Calculated properties

We ran optB86b-vdW on r2SCAN geometries on dissolved Rh in V2N [P-31m] (rich limits set by the pure elements or spontaneous vacancies, ignoring other compounds) (remark: the same calculation in r2SCAN missed its lab check) and found that its equilibrium activation energy for diffusion by the V vacancy mechanism, relative to its most stable site (V-rich limit) is 5.11 eV and its equilibrium E$_{a}$ for V-vacancy-assisted diffusion from the ground-state site, N-rich is 3.47 eV.